First-principles data

PET-OMAD-S (machine-learned potential) predicts that LiCaSn [P63/mmc] has an energy of formation of -0.46 eV per atom.

Experimentally, HgS (α (cinnabar), P3121) has a formation enthalpy of -58.2 kJ/mol, or -0.302 eV/atom (298 K). PBE predicts that HgS [P63mc] has an energy of formation of -0.12 eV per atom.